trigonal Fe₂Co₉Pd intermetallic (space group P3m1), -1% uniaxial strain parallel to [0001] / MACE-MPA-0 (machine-learned potential) / cell volume per atom: 12 Å³ per atom
orthorhombic Ge1 Pd1 Si1 (space group Pnma) / PET-OMat-S (machine-learned potential) / cell volume per atom: 17 Å³ per atom
trigonal LaLuCu₂Ni₂ intermetallic (space group P3̄m1) / GGA-PBEsol / cell volume per atom: 18 Å³ per atom
monoclinic As2 Bi3 La6 Sb1 (space group C2/m), -2% equibiaxial strain in (010) / PET-MAD-S 1.6 (machine-learned potential) / cell volume per atom: 33 Å³ per atom